crystal & system & functional & remark & EB(In 3d) − ⟨EB(In 3d, defect-free film)⟩ [eV] \\
\hline
amorphous InGaZnO4 (a-InGaZnO4) & In atom (with a share of the trapped electrons; neighbours O at 2.16, 2.35, 2.35 and 2.64 Å; nearest metal Ga at 3.28 Å; 3.98 Å from the defect) at interstitial H (charge -1; as a hydroxyl; nearest metals In at 2.4 Å, Zn at 2.5 Å, Ga at 2.6 Å, Zn at 2.9 Å and In at 3.0 Å) & HSE06 ΔSCF on r²SCAN geometries & not checked against measurements; a learned potential made the glass; the structure isn't a minimum in HSE06; it may ionize in a larger cell; metals trap two of the electrons, and in HSE06 such forms are almost never as stable as charge +1; without the cell's charged background, about 0.2 eV higher per unit of positive charge & -0.94 \\